First-principles data

| Formula | Case | Functional | Remark | Result |
|---|---|---|---|---|
| H interstitial in 4:1:1 (In:Ga:Zn) amorphous In-Ga-Zn oxide | 174-atom cell, configuration 6 | HISS | a learned potential made the glass; the activation energy is too high, to judge by measurements; the highest saddle's energy is only estimated | minimax barrier for long-range diffusion starting at the lowest-energy site, charge state +1 2.02 eV |
| H_i in a melt-quenched a-InGaZnO₄ model, dT/dt = -3 K/ps during the quench | 168-atom cell, configuration 4 | HSE06 (relaxed in HSE06) | a learned potential made the glass; the activation energy is too high, to judge by measurements | minimax barrier for long-range diffusion starting at the lowest-energy site, charge state +1 1.25 eV |
| H interstitial in amorphous In-Zn-O (In:Zn = 1:1) | 162-atom cell, configuration 7 | DD-PBE0 | a learned potential made the glass; the activation energy is too high, to judge by measurements | minimax barrier for long-range diffusion starting at the lowest-energy site, charge state +1 1.19 eV |
| interstitial H in amorphous In-Ga-Zn oxide (In:Ga:Zn = 2:1:2) | 161-atom sample no. 2 | DD-PBE0 | a learned potential made the glass; the activation energy is too high, to judge by measurements | minimax barrier for long-range diffusion starting at the lowest-energy site, charge state +1 1.55 eV |
| V_O in a-In-Ga-Zn-O (In:Ga:Zn = 2:1:1) | 171-atom cell, configuration 7 | HSE06 (relaxed in HSE06) | a learned potential made the glass; not checked against measurements; corrected for the glass's own relaxation | minimax barrier for long-range diffusion starting at the lowest-energy site, charge state +2 1.22 eV |
| V_O in a-In-Ga-O (In:Ga = 3:1) | 180-atom cell, configuration 8 | DD-PBE0 | a learned potential made the glass; not checked against measurements; the highest saddle's energy is only estimated; corrected for the glass's own relaxation | minimax barrier for long-range diffusion starting at the lowest-energy site, charge state +2 1.67 eV |
| interstitial H in amorphous In-Ga oxide (In:Ga = 1:5) | 180-atom sample no. 4 | HSE06 | a learned potential made the glass; the activation energy is too high, to judge by measurements | minimax barrier for long-range diffusion starting at the lowest-energy site, charge state +1 1.46 eV |
| V_O in a-Ga-Zn-O (Ga:Zn = 1:2) | 156-atom cell, configuration 5 | r²SCAN | a learned potential made the glass; not checked against measurements | minimax barrier for long-range diffusion starting at the lowest-energy site, charge state +2 1.47 eV |